{"formula": "amorphous SiO2 with 4.1 OH per nm²", "case": "reaction Mo(cht)(CO)3 → Mo(cht)(CO)2* + CO (Mo(cht)(CO)3 = tricarbonyl(cycloheptatriene)molybdenum) at a full inhibitor layer of trimethoxy(propyl)silane (bound by Si(nPr)(OMe)3 + H* → SiC5H13O2* + CH4O; 2.8 per nm²), less one molecule per cell,, 1.45 nm² cell, gas at 10 Pa", "xc": "transition-state theory on r2SCAN+rVV10", "remark": "not checked against measurements; one patch of a glass that a learned potential made; the slab has a lower form; with estimated vibrations", "Arrhenius-form activation energy for release of the gaseous product from the surface at 250 °C [eV]": 0.20, "log10 of the prefactor of desorption of the gaseous product in s⁻¹ at 250 °C": 13.6, "log10 k in s⁻¹ for the product desorption step at 250 °C": 11.6}
{"formula": "amorphous MoO3 with 4.1 OH/nm² (model of the native oxide on Mo)", "case": "tricarbonyl(trimethylenemethane)ruthenium adsorbed on a full inhibitor layer of acetic acid (bound by AcOH + OH* → C2H3O2* + H2O; 4.1 per nm²), 1.46 nm² cell, gas at 10 Pa", "xc": "transition-state theory on rev-vdW-DF2//r2SCAN+rVV10", "remark": "not checked against measurements; a structure isn't fully relaxed; one patch of a glass that a learned potential made; the reference layer relaxed to a lower form; with estimated vibrations", "log10 θeq of the intact molecule at 250 °C, neglecting reactions": -10.0}
{"formula": "elemental silicon (Si)", "case": "Ti_Si", "xc": "DD-RSH-CAM", "shortest Ti–Si separation, defect charge 0 [Å]": 2.45, "distance of the Ti atom from the lattice site, charge 0 [Å]": 0.22}
{"formula": "(0001) face of beta-Si3N4 carrying 6.0 NH2 sites and 6.0 NH sites per nm²", "case": "band of the N-H stretch of weakly hydrogen-bonded NH bonded to two Si (2 modes per cell) at the reacting site before the step N-H* + Si(nPr)Cl3 → N-Si(nPr)Cl2* + HCl, 1.5 nm² cell", "xc": "PBEsol", "remark": "not checked against measurements", "absolute IR intensity A per cell (E-field perpendicular to the surface) [km/mol]": 37}
{"formula": "(311) twin domain boundary in β-Ga2O3", "xc": "r2SCAN", "remark": "not checked against measurements", "Griffith work of fracture of the perfect crystal on the boundary planes [J m⁻²]": 3.18}
{"formula": "cubic ruthenium monoaluminide (RuAl)", "sg": "Pm-3m", "case": "freestanding 0.78 nm thick membrane with (111) surface orientation, made, 9 atomic layers, both faces Al-terminated, with 6.5 H atoms/nm² adsorbed in an ordered layer on the top face, 300 K, current along [10-1]", "xc": "RPBE on rescaled r2SCAN geometries", "remark": "not checked against measurements", "ballistic conductance per width G/W at -0.2 eV relative to the Fermi level [G₀/nm]": 7.12, "ballistic conductance per width G/W at -0.1 eV relative to the Fermi level [G₀/nm]": 7.23, "ballistic conductance per width G/W at +0.1 eV relative to the Fermi level [G₀/nm]": 6.12, "ballistic conductance per width G/W at +0.2 eV relative to the Fermi level [G₀/nm]": 6.28}
{"formula": "monoclinic InAl7N8", "sg": "Cm", "case": "O_i, an ordered alloy", "xc": "HSE06", "remark": "a lower state may be missing; this method missed its lab check on levels", "ZPL position for electron capture by a center of charge +1 [eV]": 3.26, "lattice relaxation energy for electron capture by the +1 charge state [eV]": 0.92, "mean phonon energy ħω for electron capture at q = +1 [meV]": 95, "classical nonradiative multiphonon (NMP) barrier for electron capture in charge state +1 [eV]": 1.51, "vertical emission energy for radiative electron capture by the +1 state [eV]": 2.35, "PL FWHM (300 K, electron capture, initial charge +1) [eV]": 0.71}
{"formula": "reaction GeFCl2(g) → GeCl2(g) + F(g)", "xc": "B2GP-PLYP-D3(BJ)//ωB97X-D3(BJ)", "remark": "not checked against measurements", "energy required to break the bond at T = 0 K [eV]": 3.16}
{"formula": "amorphous HfO2 with 6.7 OH/nm²", "case": "reaction [C4H4N]* + HfCl4 → Cl* + [C4H4N]HfCl3 at a full inhibitor layer of pyrrole (bound by pyrrole + OH* → C4H4N* + H2O; 3.3 per nm²), less one molecule per cell,, 1.19 nm² cell", "xc": "optB88-vdW//r2SCAN+rVV10", "remark": "not checked against measurements; one patch of a glass that a learned potential made; the separated products may be too high", "energy of the separated products relative to the separated reactants [eV]": 0.01}
{"formula": "amorphous In2O3 (a-In2O3)", "case": "In atom (neighbours O at 2.04, 2.14 and 2.17 Å; nearest metal In at 3.27 Å; 1.9 Å from the defect) with the most spin in its sphere at an O vacancy (charge +1; the missing O was bonded to 4 In; nearest metals In at 1.9 Å, In at 2.2 Å, In at 2.2 Å, In at 2.7 Å and In at 4.0 Å)", "xc": "HSE06 on r2SCAN geometries", "remark": "a learned potential made the glass; it may ionize in a larger cell; this form is never the stable one in HSE06", "Ns↑ − Ns↓ in the atom's PAW sphere [electrons]": 0.133, "p spin population ρp inside the atom's PAW sphere [electrons]": 0.078, "d-orbital spin population in the atom's PAW sphere [electrons]": 0.006}
{"formula": "clean TiN(100)", "case": "reaction [C6H6N]* + MoOCl4 → Cl* + [C6H6N]MoOCl3 at a full inhibitor layer of aniline (bound by aniline → C6H6N* + ½ H2; 4.5 per nm²), 1.78 nm² cell", "xc": "rev-vdW-DF2//r2SCAN+rVV10", "remark": "not checked against measurements; an unconfirmed saddle; its electronic state is in doubt; other bonds change too; the adsorbed precursor is ionized, so this holds only at about one per cell", "ETS − EIS, with the adsorbed state as initial state (IS) [eV]": 1.17}
{"formula": "O vacancy with 2 N in place of 2 O beside it near the interface of amorphous Al2O3 on amorphous InGa3Zn2O8", "case": "0.3 Å into the amorphous InGa3Zn2O8 from interface 1", "xc": "r2SCAN", "remark": "one site in one model; one charge is only metastable; the same calculation in HSE06 missed its lab check", "0/-1 CTL referenced to the VBM of amorphous InGa3Zn2O8 [eV]": 2.79, "0/-2 CTL referenced to the VBM of amorphous InGa3Zn2O8 [eV]": 2.53, "-1/-2 CTL referenced to the VBM of amorphous InGa3Zn2O8 [eV]": 2.26}